Computed values

Crystal  Symmetry  Case  Method  Remark  Result
Hf3ZrSe8  P2/m  -  vdW-DF-C09  -  calculated gap between filled and empty levels 0.179 eV
CaMg7O2F12  Pm  -  DFT-PBEsol  -  formation energy -3.40 eV per atom
PtHg2GaPb2  R-3m  Al substituting for Pt, 1/4 substitution  r2SCAN+rVV10  -  density of states within about 0.4 eV of the Fermi level 0.392 states/eV per atom
PNbS4  I-4  (100) surface, 11.3 Å film  DFT-PBEsol  doubtful: the cells may differ in a second way, such as a distortion that only some of them made, so their differences needn't come from the stated change  ionization potential 6.26 eV
Pt2STe  P21/m  -  PET-OMAD-S (machine-learned potential)  -  bulk modulus 74 GPa
rutile GeO2(001) surface  -  11.6 Å thick film  HSE06@PBE  -  electron affinity 5.90 eV
ScSbSeTe2  R3m  isolated sheet, 3-layer-thick film  PBE+D3(BJ)  -  mean distance to the nearest neighbour 2.873 Å; height between the outermost atoms 26.59 Å; mean spacing of the layers 9.826 Å
RhCo2  P-3m1  (10-10) surface, 6.8 Å film  DFT-PBEsol  doubtful: it includes the strain energy of another functional's geometry  surface energy 2.92 J/m²